Calculated properties

compound, space group, system, method, result
SmPt2Zn2 intermetallic, "P4/mmm, No. 123", -, optPBE-vdW, density of states within about 0.2 eV of the Fermi level 3.496 states/eV per atom; spin polarisation near the Fermi level 90.27 %; largest spin moment on one atom 5.438 μB
gallium oxybromide, "Pmmn, No. 59", -, HLE17, mean electron mass 0.36 m_e
AgCuSnTe3, P21/m, "+1.6% uniaxial strain along [100], other dimensions held", PBEsol, "density of states within about 0.4 eV of the Fermi level 0.447 states/eV per atom; energy relative to the unstrained cell 1.292 meV/atom; uniaxial stress, positive in tension 1.118 GPa"
Au5Al intermetallic, "Pmmn, No. 59", -, PBEsol, energy of formation -0.18 eV/atom